1. K2BeO2 in P21/c, monoclinic, nitrogen-for-oxygen substitution (next to 1 Be), on 1 of 16 sublattice sites: DFT (r2SCAN) theoretical gap between filled and empty levels 1.999 eV
2. In7NP6 in Imm2, orthorhombic, neutral phosphorus-on-indium antisite defect (site 4 of 4), 28-atom simulation cell: PBEsol0 theoretical widest gap near the Fermi level 1.440 eV, theoretical gap between filled and empty levels 1.440 eV
3. Sc3Rh2 in P-3m1, trigonal: DFT (PBEsol) density of states within about 0.2 eV of the Fermi level 0.739 states/eV per atom, shear modulus (Hill average) 34.02 GPa, Young's modulus (Hill average) 92.61 GPa, elastic constant C11 154.7 GPa, elastic constant C12 84.41 GPa, elastic constant C13 95.11 GPa
4. LiF2H in R-3m, rhombohedral, (10-10) face, 5.2 Å thick: TM (remark: doubtful: it includes the strain energy of another functional's geometry) surface energy 0.62 J/m2
5. A15 Ta3Sn, tungsten-for-tantalum substitution, on 1 of 24 sublattice sites: DFT (r2SCAN) substitution energy 0.32 eV
6. Ba2IrRhSb2F2 in P-4m2, tetragonal: vdW-DF3-opt1 theoretical band gap 0.00 eV
7. Cu3Au-type TaIr3, (311) face, 5.9 Å thick: MS-PBEl work function 4.60 eV
8. Zn6S5Se in C2, neutral Se-on-S antisite (site 1 of 3), 36-atom cell, from the pure elements: DFT-LDA (remark: doubtful: it includes the strain energy of another functional's geometry) formation energy 0.38 eV